TaNb<sub>3</sub>W<sub>3</sub>Mo (space group R3m, No. 160), vanadium atom occupying a Ta lattice site, substituted fraction x = 1/4 | r2SCAN+SOC | average DOS within approximately ±0.4 eV of the Fermi level: 0.738 states/eV per atom
MgLa<sub>2</sub>Si<sub>2</sub> (space group P4/mbm, No. 127), Vac<sub>Mg</sub><sup>0</sup> defect, pure-element reservoirs, 30-atom supercell | DFT-r2SCAN | formation enthalpy: 1.68 eV
Ti2In (space group P63/mmc) | DFT-PBEsol | calculated band-gap energy: 0.00 eV
stannite Ag<sub>2</sub>CdGeSe<sub>4</sub>, (100) slab, film thickness 5.9 Å | DFT (LDA) | electron affinity: 4.60 eV